DFT results

crystal  space group  case  functional  result  experiment
CuPt-ordered Ga2AsSb  R3m  neutral Sb vacancy, 28-atom cell, from the pure elements  DFT (PBE)  E_form 2.2 eV  -
TaNbN  P4/nmm  (100) surface, 7.8 Å film  DFT (PBE)  N(E) within ~0.2 eV of EF 0.757 states/eV per atom  -
In3GaGeTe5  C2  As_Te (site 5 of 5), substituted fraction x = 1/15  DFT (PBEsol)  substitution energy E_sub 0.4 eV  -
lithium iodate (LiIO3)  P3  W_I, substituted fraction x = 1/6  DFT-LDA  computed largest gap near EF 3.284 eV; computed HOMO-LUMO gap 0.000 eV  undoped LiIO3 (P63): band gap 4.37 eV (298 K)